Au contact on ZnSe (001); r²SCAN with HSE06 band edges (remark: this method failed a lab check: a barrier's change between two contacts on one III–V crystal; this method failed a lab check: a barrier's change between two nitrides or other such compounds on Si or Ge); electron barrier 1.17 eV; hole barrier 1.12 eV; vs experiment: Au on ZnSe: Schottky barrier for electrons 1.36 eV (298 K, vacuum-cleaved surface, photoresponse), Schottky barrier for holes 1.34 eV (interface Fermi level relative to valence band maximum)
antifluorite K₂Te (111) covered by hexagonal Zn (0001); r²SCAN+rVV10 with HSE06 band edges (remark: this method failed a lab check: a barrier's change between two metals on one substrate); electron barrier 1.04 eV; hole barrier 1.74 eV
cubic NaF (100) covered by orthorhombic Ti₃B₄ (001); r²SCAN+rVV10 with HSE06 band edges (remark: this method failed a lab check: a barrier's change between two metals on one substrate); electron barrier 1.07 eV; hole barrier 7.76 eV
trigonal ZrSe₂ (0001) covered by L12 NbRh₃ (100); r²SCAN+rVV10 with HSE06 band edges (remark: this method failed a lab check: a barrier's change between two metals on one substrate); electron barrier 0.156 eV; hole barrier 0.689 eV
orthorhombic AlGaN₂ (100) [wurtzite (11-20)] covered by C49 HfGe₂ (010); r²SCAN+rVV10 with HSE06 band edges (remark: this method failed a lab check: a barrier's change between two metals on one substrate); electron barrier 1.11 eV; hole barrier 3.27 eV
NbB₂ contact on BeTe (110); r²SCAN with HSE06 band edges (remark: this method failed a lab check: a barrier's change between two contacts on one III–V crystal; this method failed a lab check: a barrier's change between two nitrides or other such compounds on Si or Ge); electron barrier 1.57 eV; hole barrier 0.839 eV
cubic CdSe (110) covered by monoclinic NbTe₂ (10-1); r²SCAN+rVV10 with HSE06 band edges (remark: this method failed a lab check: a barrier's change between two metals on one substrate); electron barrier 0.240 eV; hole barrier 1.15 eV
SiO₂ (100) [P4₁2₁2] covered by face-centered cubic Pd (110), lattice match 4; r²SCAN+rVV10 with HSE06 band edges (remark: this method failed a lab check: a barrier's change between two metals on one substrate); electron barrier 4.35 eV; hole barrier 3.20 eV; vs experiment: Pd on SiO2 (amorphous): Schottky barrier for electrons 4.2 eV (film)
Ta(110) on LiTaO3(10−10) (lithium niobate structure); r²SCAN+rVV10 with HSE06 band edges; electron barrier 0.753 eV
Pm-3m MgPd(100) on I4/mcm BaTe2(112); r²SCAN+rVV10 with HSE06 band edges (remark: this method failed a lab check: a barrier's change between two metals on one substrate); electron barrier 0.565 eV; hole barrier 0.515 eV
monolayer WSi₂N₄/Fe (110) interface; r²SCAN+rVV10 with HSE06 band edges (remark: this method failed a lab check: a barrier's change between two contacts, against spectra); electron barrier 0.936 eV; hole barrier 1.76 eV
Bi(0001) on Ca-ended CaZrO3(010) (orthorhombic perovskite structure); r²SCAN+rVV10 with HSE06 band edges; electron barrier 2.90 eV
MoN on GaSb(001); r²SCAN with HSE06 band edges (remark: this method failed a lab check: a barrier's change between two contacts on one III–V crystal; this method failed a lab check: a barrier's change between two nitrides or other such compounds on Si or Ge); electron barrier 0.390 eV; hole barrier 0.148 eV
P4/mmm MnGa(110) on Fm-3m CaO(100); r²SCAN+rVV10 with HSE06 band edges (remark: this method failed a lab check: a barrier's change between two metals on one substrate); electron barrier 3.08 eV; hole barrier 2.23 eV
PtGe contact on Ga₂AsSb (001); r²SCAN with HSE06 band edges (remark: this method failed a lab check: a barrier's change between two contacts on one III–V crystal; this method failed a lab check: a barrier's change between two nitrides or other such compounds on Si or Ge); electron barrier 0.174 eV; hole barrier 0.238 eV
HfSi contact on Si (100), with W segregated at the interface; r²SCAN with HSE06 band edges (remark: this method failed a lab check: a barrier's change on adding atoms); electron barrier 0.449 eV; hole barrier 0.670 eV
rock salt-structured KCl (110)–Al (111) interface; r²SCAN+rVV10 with HSE06 band edges; electron barrier 2.32 eV
monoclinic Ba₂Bi₂O₅ (10-1) covered by fcc Cu (111); r²SCAN+rVV10 with HSE06 band edges (remark: this method failed a lab check: a barrier's change between two metals on one substrate); electron barrier 0.897 eV; hole barrier 1.83 eV
P6/mmm YSi2(10-10) on P21/c La2SiO5(10-1); r²SCAN+rVV10 with HSE06 band edges (remark: this method failed a lab check: a barrier's change between two metals on one substrate); electron barrier 2.19 eV; hole barrier 4.05 eV
Pb contact on AlGaSb₂ (110); r²SCAN with HSE06 band edges (remark: this method failed a lab check: a barrier's change between two contacts on one III–V crystal; this method failed a lab check: a barrier's change between two nitrides or other such compounds on Si or Ge); electron barrier 0.666 eV; hole barrier 0.182 eV
trigonal BaSb₂O₆ (10-11) covered by tetragonal TiAl₃ (112); r²SCAN+rVV10 with HSE06 band edges (remark: this method failed a lab check: a barrier's change between two metals on one substrate); electron barrier 0.265 eV; hole barrier 4.60 eV
P21/m Nb2Se3(10-1) on P21/c Ag2SiS3(001); r²SCAN+rVV10 with HSE06 band edges (remark: this method failed a lab check: a barrier's change between two metals on one substrate); electron barrier 1.48 eV; hole barrier 1.03 eV
monolayer GaS/Au (111) interface; r²SCAN+rVV10 with HSE06 band edges (remark: this method failed a lab check: a barrier's change between two contacts, against spectra); electron barrier 0.866 eV; hole barrier 2.41 eV
HfO₂ (001) (baddeleyite type)–Rh (001) interface; r²SCAN+rVV10 with HSE06 band edges; electron barrier 2.22 eV
bismite-structured Bi₂O₃ (−101)–Pd (111) interface; r²SCAN+rVV10 with HSE06 band edges; electron barrier 1.88 eV
monolayer HfS₂/NbS₂ interface; r²SCAN+rVV10 with HSE06 band edges (remark: this method failed a lab check: a barrier's change between two contacts, against spectra); electron barrier 1.28 eV; hole barrier 0.769 eV
orthorhombic Si₂N₂O (010) covered by cubic HfRu (110); r²SCAN+rVV10 with HSE06 band edges (remark: this method failed a lab check: a barrier's change between two metals on one substrate); electron barrier 3.36 eV; hole barrier 3.29 eV
hexagonal GaN (11-20) covered by hexagonal Hf (0001), lattice match 4; r²SCAN+rVV10 with HSE06 band edges (remark: this method failed a lab check: a barrier's change between two metals on one substrate); electron barrier 0.558 eV; hole barrier 2.64 eV
orthorhombic AlGaN₂ (110) [wurtzite (10-10)] covered by cubic ZrN (100), lattice match 2; r²SCAN+rVV10 with HSE06 band edges (remark: this method failed a lab check: a barrier's change between two metals on one substrate); electron barrier 1.55 eV; hole barrier 2.84 eV
HfO₂ (−111) (baddeleyite type)–RuAl (110) interface; r²SCAN+rVV10 with HSE06 band edges; electron barrier 2.02 eV
SiO₂ (001) [I-42d] covered by cubic LaSe (100); r²SCAN+rVV10 with HSE06 band edges (remark: this method failed a lab check: a barrier's change between two metals on one substrate); electron barrier 2.58 eV; hole barrier 5.25 eV
Fm-3m Cu(100) on P-62m SrAs(10-10); r²SCAN+rVV10 with HSE06 band edges (remark: this method failed a lab check: a barrier's change between two metals on one substrate); electron barrier 0.0570 eV; hole barrier 0.514 eV